FeZrPb<sub>2</sub>O<sub>6</sub> (space group Fm-3m, no. 225) | revPBE (remark: doubtful: it includes the strain energy of another functional's geometry) | ΔE<sub>f</sub>: -1.59 eV/atom
CuZrTi (space group I4mm, no. 107) | r2SCAN | ΔE<sub>f</sub>: -0.12 eV/atom